First-principles data

When the initial uptake of bis(cyclopentadienyl)ruthenium with no inhibitor on bare Ru(0001) versus amorphous SiO2 with 4.1 Si-CH3 per nm² (precursor at 10 Pa) is calculated with transition-state theory on optB88-vdW//r2SCAN+rVV10 (no better than guessing on published processes) (remark: r2SCAN+rVV10 missed its lab check on sticking probabilities; first steps on ideal surfaces, not a film's selectivity; one patch of a glass that a learned potential made; the limits are for a further step that takes 1 s or no time; the slab may have a lower form; this approach missed its lab check on selectivity; uptake on Ru(0001) may be too high; uptake on methylated SiO2 may be too low), the lower limit of log10 of the uptake rate on Ru(0001) over that on methylated SiO2 (150 °C) is 48.0, the lower limit of log10 of the uptake rate on Ru(0001) over that on methylated SiO2 (250 °C) is 39.6, the lower limit of log10 of the uptake rate on Ru(0001) over that on methylated SiO2 (350 °C) is 33.8, the upper limit of log10 of the uptake rate on Ru(0001) over that on methylated SiO2 (150 °C) is 57.5, the upper limit of log10 of the uptake rate on Ru(0001) over that on methylated SiO2 (250 °C) is 49.7 and the upper limit of log10 of the uptake rate on Ru(0001) over that on methylated SiO2 (350 °C) is 44.4.